Formula, Symmetry, Method, Remark, Highest optical phonon frequency at Γ [1/cm]
orthorhombic BeCd4Se2Te3, #44, PET-OMAD-S (machine-learned potential), without LO-TO splitting, 439